Computed values

| formula | space group | functional | remark | result |
|---|---|---|---|---|
| tetragonal ZnRu3Hf4 | P4/mmm | HSE | - | formation enthalpy -0.8 eV/atom |
| cubic CrBaSe3 | Pm-3m | GGA-PBEsol | not the ground state | elastic stiffness constant C44 16.59 GPa; maximum local spin moment 2.636 Bohr magnetons; polycrystalline Poisson's ratio ν (Hill average) 0.407; polycrystalline longitudinal sound velocity 3.618 km s⁻¹; polycrystalline transverse sound velocity 1.435 km s⁻¹; ΘD (elastic) 168.4 K |